When the cleavage of the Ge–Ge bond in the Ge cluster model GeH(GeH3)2-GeH3 by aqueous NH2O⁻ (direct mechanism with no adduct intermediate, 3 additional explicit waters, etchant concentration 1 mol/L) is calculated with ωB97M-V/SMD//B3LYP-D4 (remark: this method missed its lab check; ωB97M-V's barriers for Ge and SiGe are far above those from measured etch rates), the free energy of activation ΔG_act (25 °C, max. rise from reactants or any prior minimum) is 125.3 kJ/mol, the log10(k_Eyring/s⁻¹) per bond at 25 °C with 1 mol/L etchant is -9.2 and the decimal logarithm of the second-order Eyring rate coefficient per bond in dm³ mol⁻¹ s⁻¹ at 25 °C and infinite dilution is -9.2.
When H3PO4-assisted water cleavage of the B–N bond, BN cluster model B(NH2)2-NHB(NH2)2, aqueous (3 added explicit waters, c(etchant) = 1 mol/L, along the associative path) is calculated with PBE0-D3(BJ)/SMD//B3LYP-D4 (remark: this method missed its lab check; probably overstates the barrier, as another protonated group would leave first), the free energy of activation ΔG_act (25 °C, max. rise from reactants or any prior minimum) is 64.2 kJ/mol and the log10(k_Eyring/s⁻¹) per bond at 25 °C with 1 mol/L etchant is 1.6.